First-principles data

At the B3LYP-D4/C-PCM with no outer waters level, [Ni(P2O7)(H2O)4]²⁻(aq) (octahedral, triplet, ligand bound by 2 phosphoryl O; ligand, in any protonation state: pyrophosphate) shows a length of the O–H bond to the most positive H atom of 0.971 Å, a zero-point energy of 341.1 kJ/mol and a CN_Ni of 6.
According to r2SCAN-D4//PBE0-D3(BJ), the gas-phase reaction TiCp(NMe2)3 + HF → TiCpF(NMe2)2 + HNMe2 (remark: not checked against measurements; the reactants first form a complex; the barrier from the reactants' complex may be much higher) has a Δ‡H (one step, 298 K, from separated reactants) of -40.2 kJ/mol.
According to detailed balance with unit sticking on rev-vdW-DF2, CH3CH2CH3/Rh(211) (remark: this method missed its lab check on binding energies) has a base-10 logarithm of the desorption rate constant in s⁻¹ at 200 °C of 10.4, a base-10 logarithm of the desorption rate constant in s⁻¹ at 300 °C of 11.3 and a base-10 logarithm of the desorption rate constant in s⁻¹ at 400 °C of 11.8.
According to r2SCAN+rVV10, an inhibitor layer of pyridine (bound by pyridine → pyridine*) on OH-terminated amorphous SiO2 (4.1 OH nm⁻²) (0.7 molecules per nm² in a 1.45 nm² surface cell) (remark: one patch of a glass that a learned potential made; the slab has a lower form; this layer may not form) has a mean charge of a molecule's largest adsorbed fragment from Bader analysis of 0.10 e and a change in the cell's dipole moment from the uninhibited surface (positive if its positive end points outward) of 0.05 e Å.
According to HSE06 ΔSCF on r2SCAN+rVV10 geometries, a C atom (in C10H24MoN3; bonded to 3 H and C; one of 6 alike) of the adsorbed product of the step Si-H* + Mo(NtBu)2(NMe2)2 → Si-Mo(NtBu)2(NMe2)* + HNMe2 on Si(100)-(2×1), with one H on each dimer atom (coverage 0.85 per nm²) (remark: not checked against measurements; the product may have lower forms) has a core-level C 1s binding-energy shift (relative to C bonded to 3 H and C in gaseous Mo(NtBu)2(NMe2)2) of -0.35 eV.
According to rev-vdW-DF2//r2SCAN+rVV10, the ligand transfer F* + SiHCl(CH3)2 → Cl* + SiHF(CH3)2, which hands Cl to a top La atom (originally bonded to 9 F) on (0001)-oriented LaF3 surface (1.33 nm² surface cell) (remark: r2SCAN+rVV10 missed its lab check on barriers; includes a rearrangement after desorption) has an overall barrier including desorption (largest rise from any state to a later one) of 0.61 eV.
At the DFT (r2SCAN) level, a Zn atom (bonded to 4 O; 3.29 Å from the defect) at interstitial H (charge +1; as a hydroxyl; nearest metals Zn at 2.3 Å, In at 2.6 Å, In at 2.8 Å, Ga at 2.8 Å and Zn at 3.3 Å) in amorphous In-Ga-Zn oxide (In:Ga:Zn = 1:1:2) (remark: such values missed their lab check; a learned potential made the glass) shows a ⁶⁷Zn quadrupole coupling C_Q (eQV_zz/h) of 20.5 MHz and an EFG asymmetry parameter η of 0.87.
According to optB88-vdW//rev-vdW-DF2, *CNH → *CN + *H on the Si/Ti-terminated Ti5Si3(0001) facet (remark: the same calculation in rev-vdW-DF2 missed its lab check; the program warned about an electronic state) has a reaction barrier measured from the adsorbed reactant of 1.02 eV.